First-principles data

SCAN predicts that VZr2NbO8 in Cmm2, #35 has a net moment of 0.2 μB per atom. PBEsol predicts that Ta11Mn in Cmmm has a calculated band gap of 0.0 eV. r2SCAN predicts that wolframite-type gallium orthotantalate ((001)-plane biaxial strain: +3%) has a mean electron mass of 0.93 electron masses. r2SCAN predicts that Cd2Zn2SSe3 in P3m1, #156 has a mean electron mass of 0.13 electron masses. PBEsol predicts that NaAlSSe in R3m, #160 has an energy of formation of -1.1 eV per atom. LDA predicts that Bi3SbSe2Te4 in Pm, #6 (remark: doubtful) has an extinction coefficient at 589 nm of 4.961. PET-MAD-S 1.6+D3(BJ) (machine-learned potential) gives Bi4P4Se8TeS3 in Pm a volume of 26 Å³ per atom. r2SCAN predicts that MnOs6Ga6 in Immm has a net moment of 0.7 μB per atom. GLLB-SC predicts that PbBrCl (lead bromide chloride) in Cmmm, #65 (constrained to the CaBrCl lattice) has a hole mass (harmonic mean over directions) of 0.819 m_e. r2SCAN predicts that Hf4CAs in I4_1md, #109 has a density of states within about 0.4 eV of the Fermi level of 0.398 states/eV per atom. HSE12s gives Pt2Mg3 in P-3m1, #164 (remark: without LO-TO splitting) a top optical phonon of 302 cm⁻¹. r2SCAN predicts that TiFe2Al in P4/mmm, #123 has a net moment of 0.2 μB per atom. As measured, TiFe2Al (phase not stated) has a saturation moment per atom of 0.0275 μB (4.2 K). TASK predicts that Al3N2As in R32 has a mean electron mass of 0.75 electron masses. r2SCAN gives W5AlN6 in P3m1, #156 an elastic constant C33 of 650.3 GPa, an elastic constant C44 of 65.92 GPa, a Poisson's ratio (Hill average) of 0.378, a longitudinal speed of sound in a polycrystal of 5.691 km/s, a transverse speed of sound in a polycrystal of 2.519 km/s and an elastic Debye temperature of 375.0 K. LDA gives MoMnFeZn in F-43m, #216 an orbital moment of the most magnetic element of 0.020 μB. SevenNet-0 (machine-learned potential) gives TaPd7 in Fm-3m, #225 a shear modulus (Hill average) of 52.65 GPa, a Young's modulus (Hill average) of 144.4 GPa, an elastic constant C11 of 225.5 GPa, an elastic constant C12 of 167.2 GPa, an elastic constant C44 of 78.11 GPa and a Poisson's ratio (Hill average) of 0.371. SOGGA11-X gives C12H10P2Te2 in P1, #1 (6 GPa) a calculated band gap of 2.3 eV. PBEsol gives LuVF6 in Fm-3m (remark: doubtful: the average over energy may be far from the value at the Fermi level itself, and can even change the other way) a density of states within about 0.2 eV of the Fermi level of 0.911 states/eV per atom. r2SCAN predicts that MoCu3Se4 in P-43m, #215 has an energy of formation of -0.3 eV per atom. TASK predicts that CsNaPdSe2 in Imm2, #44 has a hole mass (harmonic mean over directions) of 1.102 m_e. r2SCAN+rVV10 gives AlB5N3As3 in Amm2, #38 a volume of 14 Å³ per atom. HSE06 predicts that In5AlP5Sb in Pmm2, #25 (uniaxially strained by +2% along [100], zero transverse strain) has a calculated smallest direct gap of 0.784 eV. PBEsol gives Pd6Cu2B in Fm-3m (+3% biaxial strain in the (001) plane) a volume of 14 Å³ per atom. PET-OMat-S (machine-learned potential) predicts that Au2CdGeS3Se in Cm, #8 has a lowest optical phonon at the zone centre (negative if imaginary) of 32.95 cm⁻¹. rSCAN predicts that SnZrO3 in P4mm (+0.5% uniaxial strain along [110]) has a hole mass (harmonic mean over directions) of 0.546 m_e. EAM (force field) predicts that Co3Pt3Cu in Cm, #8 has a shear modulus (Hill average) of 54.60 GPa, a Young's modulus (Hill average) of 150.7 GPa, a Poisson's ratio (Hill average) of 0.380, a longitudinal speed of sound in a polycrystal of 4.257 km/s, a transverse speed of sound in a polycrystal of 1.871 km/s and an elastic Debye temperature of 270.6 K. r2SCAN gives RuCoNiSi6 in Imm2 a density of states within about 0.2 eV of the Fermi level of 0.309 states/eV per atom. r2SCAN predicts that TiNbZn4 in F-43m, #216 ((001) in-plane biaxial strain of -4.5%, no out-of-plane cell relaxation) has a mean distance to the nearest neighbour of 2.522 Å, a shortest distance from Nb to its first shell of neighbours of 2.814 Å and a longest distance from Nb to its first shell of neighbours of 2.970 Å. rev-vdW-DF2 predicts that 3R-WS2 in R3m has a calculated band gap of 1.0 eV. Experiment gives it an optical gap of 2.07 eV (3R). optB86b-vdW predicts that Al2SiSe in R-3m, #166 has a density of states within about 0.2 eV of the Fermi level of 0.320 states/eV per atom and a mean Fermi velocity of 8.512 10⁵ m/s. SevenNet-l3i5 (machine-learned potential) gives SrIn2As2 in R-3m a shear modulus (Hill average) of 19.92 GPa, a Young's modulus (Hill average) of 51.14 GPa, an elastic constant C11 of 72.48 GPa, an elastic constant C12 of 24.78 GPa, an elastic constant C13 of 22.57 GPa and an elastic constant C33 of 69.40 GPa. PBEsol gives MgPtNiIn in F-43m, #216 (2 GPa) a calculated band gap of 0.0 eV.